Simulation summary

non-crystalline InGaZnO<sub>4</sub> carrying 6.9 OH per nm² of surface, Cl atom (bonded to Si; Cl-Si 2.15 Å) of intact adsorbed SiHCl3, coverage 0.86 × 10¹⁴ cm⁻² | PBEsol ΔSCF on r2SCAN+rVV10 geometries (remark: its lab check passed, but had no case like this; one small patch, and a learned potential made the glass; the surface is metastable, as it has a lower form; at best metastable, as a reacted form is lower; a bond of the surface opens) | BE(Cl 2p3/2) relative to E<sub>vac</sub> of the surface prior to adsorption (single-line experimental calibration): 203.48 eV
Al[CH<sub>3</sub>CH(CH<sub>2</sub>)CH<sub>3</sub>]3Br adsorbate on the Al-terminated Al<sub>3</sub>Ta(110) slab | rev-vdW-DF2 | Bader charge on the adsorbate (net): -0.93 e | work-function difference between the surface with and without the adsorbate, one adsorbate per 1.86 nm²: 0.33 eV | highest harmonic vibrational frequency of the adsorbate: 3004 cm-1
(Mg, Ta)-codoped w-AlN with Mg on 25% and Ta on 12.5% of cation sites, (0001) thin film under +1% biaxial strain, one quasirandom Al<sub>30</sub>Mg<sub>12</sub>Ta<sub>6</sub>N<sub>48</sub> supercell, monodomain state | r2SCAN+rVV10 (remark: not checked against measurements) | elastic modulus C11: 297 GPa | elastic modulus C12: 121 GPa | elastic modulus C13: 112 GPa | elastic modulus C33: 203 GPa | elastic modulus C44: 100 GPa
scandium trialuminide (Al<sub>3</sub>Sc) [Pm-3m, No. 221], unsupported (100) film with a thickness of 1.02 nm, made, ordered array of 6 fluorine adatoms per nm² on the upper face of 5 atomic layers ending in aluminum on both sides | RPBE on rescaled r2SCAN geometries | density of states at the Fermi energy per conductor atom: 0.548 states/(eV atom)
interstitial H atom near the interface of SiO<sub>2</sub> with GaN(1-100), 5.7 Å into the GaN from interface 1, bonded to 1 Ga + 1 N at charge +1, bonded to 3 Ga at charge -1 | r²SCAN (remark: one site in one model; shallow levels aren't counted) | lowest-energy charge state with the Fermi level at the GaN valence band edge: 1 e | stable charge state at the CBM of GaN: -1 e
amorphous SiO_x (x = 1.75) in a supercell of composition Si<sub>40</sub>O<sub>70</sub>, one H2 molecule, single-cell bottleneck in a ring containing 7 silicon and 6 oxygen atoms, center-to-nearest-atom distance 2.45 Å in the pristine glass, closest approach 2.58 Å between H and O, evaluated at the transition state | r2SCAN+rVV10 (remark: the glass is a bond-switching model) | net molecular charge (Bader): 0.01 e | separation of the bonded atoms in the molecule: 0.740 Å | maximum atomic displacement of the glass: 0.12 Å | glass-network distortion energy ΔE<sub>dist</sub>: 0.03 eV
HCO* → CO* + H* on Rh(111) precovered with 6.0 × 10¹⁴ CO cm⁻², in-plane cell area 1.01 nm² | harmonic transition-state theory on r2SCAN+rVV10//rev-vdW-DF2 (remark: the same calculation in rev-vdW-DF2 missed its lab check on clean surfaces' barriers; the slab's lower magnetic state isn't used) | log10 of the rate constant of the forward reaction in s⁻¹ at 200 °C: 9.2 | log10 of the rate constant of the forward reaction in s⁻¹ at 300 °C: 9.9 | log10 of the rate constant of the forward reaction in s⁻¹ at 400 °C: 10.4 | common logarithm of the rate constant of the back reaction in s⁻¹ per site, at 300 °C and unit coverages: 0.0
gaseous pentakis(dimethylamido)tantalum (Ta(NMe2)5), N atom (bonded to 2 C and Ta; N-C 1.45 Å, N-Ta 1.98 Å), isolated molecule | HSE06 ΔSCF on r2SCAN+rVV10 geometries (remark: its lab check passed, but lacked some of these elements) | E<sub>B</sub>(N 1s) (E<sub>vac</sub> = 0, calibrated to one experimental line): 403.38 eV | N 1s chemical shift referenced to the nitrogen atom bonded to 3 H in the free NH<sub>3</sub> molecule: -2.14 eV
the reaction Ru(hfac)2* → Ru(hfac)* + hfac* on Ru(0001), hfac: hexafluoroacetylacetonate | harmonic transition-state theory on r2SCAN+rVV10//rev-vdW-DF2 (remark: the same calculation in rev-vdW-DF2 missed its lab check on barriers) | log10 of the rate constant of the forward reaction in s⁻¹ at 200 °C: 1.7 | log10 of the rate constant of the forward reaction in s⁻¹ at 300 °C: 3.9 | log10 of the rate constant of the forward reaction in s⁻¹ at 400 °C: 5.4 | common logarithm of the rate constant of the back reaction in s⁻¹ per site, at 300 °C and unit coverages: 6.6
diamond cubic silicon, Zn–Ge complex (Zn<sub>Si</sub>–Ge<sub>Si</sub>), charge -1, spin 1/2, about Cs symmetry, nucleus: Zn with 3 Si at 2.35 Å and 1 Ge at 2.55 Å, part of the defect, 2.55 Å from the atom with the most spin | HSE06 (remark: sensitive to the k-mesh; the isotropic part lacks core polarization) | a<sub>iso</sub>(⁶⁷Zn): -11.0 MHz | b(⁶⁷Zn) (hyperfine convention A∥ = a + 2b): 9.70 MHz
cobalt (Co) [P6<sub>3</sub>/mmc, No. 194], unsupported (0001) film with a thickness of 2.97 nm, made, thickness of 15 atomic planes | r2SCAN on rescaled PBEsol geometries (remark: not checked against measurements) | per-atom excess energy E<sub>exc</sub> vs. bulk (0 K): 0.097 eV per atom | energy relative to bulk, normalised to the nominal surface area (T = 0 K): 2.19 J m⁻²
monoclinic HfO2 [P21/c], interstitial Au, charge +3 | r²SCAN | Bader charge of one O atom 3.3 Å from the defect center: -1.35 e | avg. Bader charge (2 O sites, 4.5 Å from defect center): -1.32 e
F/α-cristobalite SiO<sub>2</sub>(101) at a coverage of 4.9 nm⁻², etch step (*O)SiF3 + HF(g) + HF(g) → *OH + HF(g) + SiF4(g) (HF breaking the last Si-O back bond, with a second HF as the proton's relay; once the site has reacted with 2 HF), simulation cell of 1.63 nm² | HSE06-D3(BJ)//r2SCAN+rVV10 with a ωB97M-V cluster correction (remark: r2SCAN+rVV10 missed its lab check on barriers) | ΔE‡ measured from the separated reactants: 0.58 eV | reverse barrier from the adsorbed products: 1.26 eV
gaseous [MoI4]2 | r2SCAN-D4//PBE0-D3(BJ) (remark: a ground state's spin is unsure) | energy of the broken-symmetry singlet relative to the quintet: 1.5 kJ/mol
molybdenum (Mo) [Im-3m, No. 229], N bound to a monovacancy, N adjacent to 5 Mo | r2SCAN+rVV10 on rescaled r2SCAN geometries (remark: not checked against measurements) | binding energy E<sub>b</sub> between the vacancy and the N interstitial (zero-point vibrations omitted, positive if binding is favourable): 2.05 eV | vacancy trap binding energy for the nitrogen interstitial (attraction positive, r2SCAN ZPVE included): 2.05 eV
an isolated pair of neutral Br and Ag atoms, lowest electronic state found, spin-unrestricted | scalar-relativistic r2SCAN | ⟨S²⟩ value at R = 1.3 Å: 0.00 | ⟨S²⟩ value at R = 1.4 Å: 0.00 | ⟨S²⟩ value at R = 1.5 Å: 0.00 | ⟨S²⟩ value at R = 1.6 Å: 0.00 | ⟨S²⟩ value at R = 1.8 Å: 0.00 | ⟨S²⟩ value at R = 2 Å: 0.00
an interstitial O2 molecule in amorphous In-Ga-Zn oxide (In:Ga:Zn = 5:1:6), charge 0, as a triplet O2 molecule, with O bonded to no metal, and O bonded to no metal | r²SCAN (remark: a learned potential made the glass) | bond distance R_O–O: 1.224 Å | ω<sub>max</sub> of the defect (harmonic, host fixed): 1434 cm-1 | average partial charge of that oxygen from Bader analysis: -0.11 e
sapphire (alumina), Si–N complex (Si<sub>Al</sub>–N<sub>O</sub>), charge state 0, C1 symmetry | r²SCAN | Si-N bond distance at the defect site: 1.721 Å | net integrated spin magnetization: 0 μB
tetragonal ZrO<sub>2</sub>:Ce (P42/nmc, Ce at 12.5% of cations), in-plane lattice fixed to the polar phase's (111) plane at 0% biaxial strain, most stable orientation of this phase, one Zr<sub>28</sub>Ce<sub>4</sub>O<sub>64</sub> special quasirandom structure | GGA-PBEsol (remark: the same calculation in r2SCAN+rVV10 missed its lab check) | mean static dielectric constant at fixed strain: 49.4 | static ε<sub>zz</sub> at fixed strain, z along the film normal and the fourfold axis at about 55° to z: 48.4 | lowest principal low-frequency permittivity at constant strain, electronic plus ionic: 22.4 | intermediate principal static dielectric constant at constant strain: 61.3 | largest principal static dielectric constant at fixed strain: 64.4
otherwise uncovered (110) surface of Al<sub>0.5</sub>Ga<sub>0.5</sub>As, reaction CH3* + H* → CH4(g) (recombinative desorption) at two bonded surface atoms (Ga-CH3 and As-H), A = 1.36 nm² per surface cell | r2SCAN+rVV10 (remark: not checked against measurements; one random arrangement of the alloy) | reaction energy ΔE<sub>r</sub> to the isolated products: -0.15 eV | E<sub>rxn</sub>, adsorbed final state, no desorption: -0.34 eV | desorption energy of the gaseous product: 0.18 eV
electron-induced loss of a singly charged chlorine cation from gas-phase SnCl(OH)<sub>3</sub> leaving neutral Sn(OH)<sub>3</sub> and 2 free electrons | r2SCAN-D4//ωB97X-D3(BJ) (remark: not checked against measurements) | thermochemical reaction threshold ΔE(0 K): 16.67 eV
disordered RuO2 layer on Ru(0001), with 3.8 OH per nm² (a model of ruthenium's native oxide), reaction BuPO3H2 → O2P(OH)Bu* + H* (by O-H scission; BuPO3H2 = butylphosphonic acid), 1.57 nm² cell | RPBE//r2SCAN+rVV10 (remark: not checked against measurements; its electronic state is in doubt; one patch of a glass that a learned potential made) | ΔE<sub>r</sub> for forming the adsorbed products from the non-interacting reactants: 0.35 eV
gaseous AgCp, name: (cyclopentadienyl)silver | binary-encounter-Bethe (BEB) theory on Hartree-Fock orbitals with an ωB97M-V threshold (remark: not checked against measurements; Hartree-Fock's electronic state may differ from DFT's) | Maxwell-averaged electron ionisation rate coefficient ⟨σv⟩ at T<sub>e</sub> = 2 eV: 1.5e-15 m³/s | Maxwell-averaged electron ionisation rate coefficient ⟨σv⟩ at T<sub>e</sub> = 3 eV: 7.4e-15 m³/s | Maxwell-averaged electron ionisation rate coefficient ⟨σv⟩ at T<sub>e</sub> = 5 eV: 3.3e-14 m³/s | Maxwell-averaged electron ionisation rate coefficient ⟨σv⟩ at T<sub>e</sub> = 10 eV: 1.4e-13 m³/s
dissociative ionization of gaseous CH<sub>2</sub>FCH=CH<sub>2</sub> to CH<sub>2</sub>FCCH<sub>2</sub>⁺ + H + 2e⁻ by electron impact, parent molecule: 3-fluoropropene | CCSD(T)//ωB97X-D3(BJ) | thermochemical reaction threshold ΔE(0 K): 12.80 eV